Computed values

double perovskite strontium magnesium tungstate in I4/m by r2SCAN with independent particles and HSE06's gap, where absorption reaches 1 per μm => photon energy at which absorption reaches 1 per μm 4.71 eV
Sr2GaH7 in P42/m by r2SCAN+rVV10 => magnetic moment 0.0 μB per atom
YThRu4 in F-43m by r2SCAN meta-GGA => volume 18 Å³ per atom
Cs2KSbF6 in R3 by r2SCAN meta-GGA => density 4.25 g/cm³, cohesive energy 3.81 eV/atom